Within r2SCAN with the coupling to phonons, Sc4Nb5C4N5 [P-3m1, #164] (spin-orbit: if heavy) is found to have a γ (r2SCAN, with SOC correction if any) of 20.23 mJ/(mol K²).